Simulation summary

AlZr3C2 MAX phase, Si_C center, sublattice concentration 1/16 by MS-PBEl (remark: doubtful: it includes the strain energy of another functional's geometry) → ΔE_sub 2.83 eV
AlPd3 in P4/mbm, Zn_Al center, sublattice concentration 1/8 by HSE (remark: doubtful: it includes the strain energy of another functional's geometry) → ΔE_sub 1.48 eV